Calculated properties

formula; symmetry; case; theory; remark; result; measured
Fe₄Ni₃(110) surface; C2/m, no. 12; 7.9 Å thick; EAM (force field); -; surface energy 1.8 J/m^2; -
Al₂Cu; P3̄m1, no. 164; -; PBE; -; "a 2.870 angstrom; c lattice constant 6.204 angstrom; D_calc 4.410 g/cm³; average nearest-neighbor distance ⟨d_NN⟩ 2.571 angstrom; shortest interatomic distance 2.571 angstrom"; Al2Cu (θ, I4/mcm): density 4.36 g/cm³
Ga₂SeS; P6̄m2, no. 187; substitutional Cl impurity at the S site, substituted fraction x = 1/8; vdW-DF-cx; doubtful: the moment doesn't fit the electron count, so bands are partly filled on this k-mesh; "net spin magnetization integrated over the cell 0.560 μB; maximum local spin moment 0.099 μB"; -
HfSeTe; P-6m2; -; r2SCAN; -; density of states within about 0.4 eV of the Fermi energy 0.298 states/eV per atom; -
Ga2AsI; Cm; -; PBEsol+D3(BJ); doubtful: it includes the strain energy of another functional's geometry; formation energy from the elements -0.2 eV atom⁻¹; -
low quartz (SiO₂); -; (0001) surface plane, 5.5 Å thick; PBE+D3; doubtful: it includes the strain energy of another functional's geometry; surface energy 2.3 J/m^2; SiO2 (quartz, P3121): mean surface energy 0.78 J/m² (powder)
CSi₄(110) surface; C2/m, no. 12; 4.8 Å thick; PBE; doubtful; density of states within about 0.2 eV of the Fermi energy 0.185 states/eV per atom; -
diamond cubic Si; Fd-3m; (001) surface, 6.8 Å film, hydrogen-capped; WC; -; VBM depth below vacuum 5.3 eV; -
Y₃C₂Br; P3̄m1, no. 164; -; PET-OMat-S (machine-learned potential); -; K_0 76 GPa; -
Ga₂AlAs₃(112̄0) surface; P3m1, no. 156; 4.0 Å thick; PBEsol; -; CBM depth below vacuum 3.8 eV; -
HfSnSe4; C2/m; -; PBE+D3(BJ); doubtful; density of states within about 0.4 eV of the Fermi energy 0.231 states/eV per atom; -
LuScS₂; P4/mmm, no. 123; -; PBEsol; -; density of states within about 0.4 eV of the Fermi energy 0.484 states/eV per atom; -